Calculated properties

compound  space group  system  observed  functional  result
TcAl6  Cmcm  elements: metals  -  LDA  formation energy of the most stable exchange antisite pair 1.80 eV
Ca5Sn2As6  Pbam  (110) surface  -  r2SCAN  E_surf 0.7 J/m^2
Zn4V2O9  P21  Na on Zn's site  -  the study of a defect (r²SCAN, against HSE06's band edges, with one trapped carrier's self-interaction removed)  ΔEf of the defect at midgap under optimal growth conditions for its formation 0.70 eV
CuPt(CN)4  Cmcm  -  -  HSE06  theoretical min. direct gap 3.38 eV; theoretical Eg (with SOC) 3.20 eV
(202̄5) Mo₂NbTi₂ surface  R3̄m  -  -  r2SCAN  WF 3.6 eV
Ba4CaZr5O15  P4/mmm  -  -  r2SCAN  mean atomic volume 15 Å³/atom
HfO₂  Pbcn  -  HfO2 (phase not stated): smallest direct gap 5.9 eV, band gap 5.8 eV (approximate), density 10.108 g/cm³ (X-ray diffraction)  HSE06  theoretical min. direct gap 6.45 eV; theoretical Eg (with SOC) 6.40 eV; density 9.49 g/cm^3; E_hull (compound itself excluded from the hull) 22 meV atom⁻¹
BaTe₃  P4̄2₁m  interstitial Cu (Cuᵢ)  -  the study of a defect (r²SCAN, against HSE06's band edges)  ΔEf of the defect at midgap under optimal growth conditions for its formation 0.40 eV; mid-gap formation enthalpy ΔHf of the Cu interstitial (Δμ_Cu = 0 relative to the element) 0.22 eV
CaMnO3  Pnma  -  -  r2SCAN  density 4.64 g/cm^3; E_hull (compound itself excluded from the hull) 5 meV atom⁻¹; E_coh per atom 5.39 eV atom⁻¹
(010) NbTi₅C₃ surface  C2/m  -  -  r2SCAN  WF 3.5 eV
ThTcBr  R-3m  -  -  HSE06  theoretical bandgap energy 0.0 eV
PdCuO₂  Pmmm  -  -  r2SCAN  magnetic moment per atom 0.0 μ_B/atom
(101) TlPd₂ surface  Pnma  -  -  r2SCAN  WF 4.3 eV
Ir₃Si₅  P2₁/c  interstitial Mg (Mgᵢ)  -  the study of a defect (r²SCAN, against HSE06's band edges)  ΔEf of the defect at midgap under optimal growth conditions for its formation 1.61 eV; interstitial E_f at EF = Eg/2 (elemental chemical potential) 1.11 eV
YZrZn17  R3m  -  -  r2SCAN  mean atomic volume 15 Å³/atom
(100) Cr3Si-type RhNb₃ surface  -  -  -  the study of adsorption in BEEF-vdW (on RPBE's structures)  σ_BEEF-vdW(ΔE_ads(H)) 0.05 eV